InGaZnO4 in a low-density amorphous state at 5.24 g/cm³, O atom (bonded to 1 Ga and 2 Zn at 1.78 to 2.02 Å), defect-free, quenched sample 8 | r²SCAN with semicore states (remark: such values missed their lab check; a learned potential made the glass) | quadrupole coupling C_Q of ¹⁷O 3.87 MHz
isolated Li⁰–Rh⁰ atom pair, lowest electronic state found, relative to the separate atoms | scalar-relativistic Hartree-Fock (remark: not checked against measurements) | interaction energy (0.8 Å apart) 62.57 eV | interaction energy (0.9 Å apart) 38.85 eV | interaction energy (1 Å apart) 24.48 eV | interaction energy (1.1 Å apart) 15.93 eV | interaction energy (1.2 Å apart) 10.71 eV | interaction energy (1.3 Å apart) 7.420 eV